the gas-phase ligand exchange AlF3 + Si(CH3)3(N(CH3)2) → Al(N(CH3)2)F2 + SiF(CH3)3 by ωB97X-D3(BJ) -> distance between the newly bonded Al and N atoms in the first product 1.75 angstrom, Al-N Mayer BO (bond formed, product 1) 1.23, q_Al (Hirshfeld, product 1) 0.73 e, length of the newly formed Si–F bond in the second product 1.62 angstrom, Mayer bond index for the Si-F bond formed in the second product 1.07, Hirshfeld partial charge q(Si) in the second product 0.45 e